Simulation summary

| Crystal | Symmetry | Case | Theory | Energy relative to the unstrained structure [meV atom⁻¹] | Mean in-plane stress (negative in compression) [GPa] |
|---|---|---|---|---|---|
| Ba₂LaTaO₆ | C2/m, no. 12 | under biaxial strain of -2% in the (001) plane | GGA-PBEsol | 7.537 | -3.683 |